DFT results

With MACE-MPA-0 (machine-learned potential), we obtain for orthorhombic ordered ZnSe0.5Te0.5 in Pmn21 an E − E(P3m1 ordering) of -3.446 meV/atom.
Calculations on CdHg2ZnS4 in Cm (+4.5% shear strain between [010] and [100]) with GLLB-SC yield a computed lowest direct bandgap of 1.036 eV.